Ba₂Tl₂O₅ (Ima2) (+2.4% (001) biaxial strain, out-of-plane dimension fixed) was studied in r2SCAN meta-GGA, where its strain energy E_s equals 12.74 meV/atom and its average in-plane stress (σ_xx + σ_yy)/2 (tensile > 0) equals 4.396 GPa. Within PET-OMat-S (machine-learned potential), chalcopyrite zinc tin phosphide (I-42d) (-1.5% strain applied along the [110] axis) is found to have a strain energy E_s of 1.751 meV/atom and a uniaxial stress (tension positive) of -1.606 GPa. Within SevenNet-0 (machine-learned potential), foordite tin niobate (-3.6% strain applied along the [100] axis) is found to have a strain energy E_s of 5.729 meV/atom and a uniaxial stress (tension positive) of -3.696 GPa. Ga₂NP (R3m) (+3% (0001) biaxial strain, out-of-plane dimension fixed) was studied in r2SCAN meta-GGA, where its strain energy E_s equals 22.16 meV/atom and its average in-plane stress (σ_xx + σ_yy)/2 (tensile > 0) equals 7.099 GPa. Within DFT (PBEsol), Ti₄Pt₄In₂BiSb (I-4) (+4.5% strain applied along the [110] axis) is found to have a strain energy E_s of 18.11 meV/atom and a uniaxial stress (tension positive) of 6.628 GPa. MgCdZn₂S₄ (R3m) (-3.6% strain applied along the [11-20] axis) was studied in r2SCAN meta-GGA, where its strain energy E_s equals 6.504 meV/atom and its uniaxial stress (tension positive) equals -2.699 GPa. CsRb₂MgBr₅ (Immm) (biaxially strained by +0.75% in the (100) plane) was studied in PET-MAD-S 1.6+D3(BJ) (machine-learned potential), where its strain energy E_s equals 0.472 meV/atom and its average in-plane stress (σ_xx + σ_yy)/2 (tensile > 0) equals 0.280 GPa. Y3CuSnS7 (P63) (+3% biaxial strain in the (0001) plane) was studied in r2SCAN meta-GGA, where its strain energy E_s equals 10.87 meV/atom and its average in-plane stress (σ_xx + σ_yy)/2 (tensile > 0) equals 2.599 GPa. YTlSSe (P-6m2) (-1.2% strain applied along the [0001] axis) was studied in DFT (PBEsol), where its strain energy E_s equals 0.809 meV/atom and its uniaxial stress (tension positive) equals -0.814 GPa. In3AlP3As (Amm2) (-1.2% biaxial strain in the (010) plane) was studied in SCAN+rVV10, where its strain energy E_s equals 3.439 meV/atom and its average in-plane stress (σ_xx + σ_yy)/2 (tensile > 0) equals -1.585 GPa. SrOs₂O₆ (P-31m) (biaxially strained by +1% in the (0001) plane) was studied in r2SCAN meta-GGA, where its strain energy E_s equals 2.415 meV/atom and its average in-plane stress (σ_xx + σ_yy)/2 (tensile > 0) equals 2.816 GPa. WSSe (P-3m1) (-1.6% biaxial strain in the (0001) plane) was studied in rev-vdW-DF2, where its strain energy E_s equals 8.713 meV/atom and its average in-plane stress (σ_xx + σ_yy)/2 (tensile > 0) equals -4.349 GPa.